{"formula": "CuBi", "case": "Sb substituting for Bi (11-fold site) in a sheet, 1 in 16", "xc": "HSE", "remark": "doubtful", "electron work function [eV]": 3.98}
{"formula": "Au3Sn2Bi", "sg": "P2_1/m", "case": "(1 0 0)-oriented surface, t_film = 14.4 Å", "xc": "r²SCAN+SOC", "remark": "doubtful: it includes the strain energy of another functional's geometry", "γ_surf [J/m^2]": 0.42}
{"formula": "Sc2O2ClBr", "sg": "Pmm2", "xc": "SevenNet-0+D3(BJ) (machine-learned potential)", "remark": "without LO-TO splitting", "highest-frequency Γ mode without LO–TO splitting [1/cm]": 542}
{"formula": "Co6ZnCd2Si3", "sg": "Cmmm", "xc": "r²SCAN", "D(E) averaged from about 0.4 eV below to about 0.4 eV above E_F [states/eV per atom]": 0.549, "polycrystalline shear modulus in the Voigt-Reuss-Hill approximation [GPa]": 94.20, "aggregate Young's modulus Y (VRH) [GPa]": 241.2, "energy relative to the composition-weighted average of Co2ZnSi and Co2CdSi in their P4/mmm forms [meV atom⁻¹]": 16.07, "ν_VRH": 0.281, "longitudinal wave velocity of the polycrystalline aggregate [km/s]": 6.032}
{"formula": "Ba3AuGa", "sg": "Fmmm", "case": "neutral Ga vacancy, 30-atom cell", "xc": "r²SCAN", "D(E) averaged from about 0.4 eV below to about 0.4 eV above E_F [states/eV per atom]": 0.834}
{"formula": "Y2Cu3Ga2", "sg": "C2/m", "xc": "PET-MAD-S 1.6 (machine-learned potential)", "bulk modulus B [GPa]": 80}
{"formula": "Ba2Zn2GeSn", "sg": "P-6m2", "case": "Ga_Sn defect, 1 out of 4", "xc": "LDA", "remark": "doubtful: the average over energy may be far from the value at the Fermi level itself, and can even change the other way", "D(E) averaged from about 0.4 eV below to about 0.4 eV above E_F [states/eV per atom]": 0.452}
{"formula": "Nb6Mn5Ru", "sg": "Immm", "case": "(0 0 1)-oriented surface, t_film = 6.5 Å", "xc": "GGA-PBEsol", "nearest-neighbor distance averaged over all atoms [angstrom]": 2.568, "distance between the top and bottom atomic planes of the slab [angstrom]": 4.465, "min. internuclear distance [angstrom]": 2.473}
{"formula": "Hf2Fe7", "sg": "C2/m", "case": "neutral Fe vacancy (site 3 of 3), 36-atom cell", "xc": "r²SCAN", "D(E) averaged from about 0.4 eV below to about 0.4 eV above E_F [states/eV per atom]": 0.632, "spin polarization near the Fermi level [%]": -26.93, "total spin magnetic moment of the cell [μB]": 60.42, "max. atomic spin moment m_s [μB]": 2.835}
{"formula": "W2Co3Cu2Ni", "sg": "C2", "xc": "LDA", "remark": "doubtful: it includes the strain energy of another functional's geometry", "energy relative to the composition-weighted average of W2Co3Ni3 and W2Co3Cu3 in their R32 forms [meV atom⁻¹]": -9.070}
{"formula": "ZnMoF6", "sg": "R-3", "case": "(11-20)-oriented surface, t_film = 10.4 Å", "xc": "r²SCAN+rVV10", "electron affinity (EA) [eV]": 6.08}
{"formula": "Ta3Nb3AsP5", "sg": "Cm", "case": "V_Ta^0 defect (site 1 of 3), supercell size: 36 atoms", "xc": "r²SCAN", "calculated HOMO-LUMO gap [eV]": 0.000}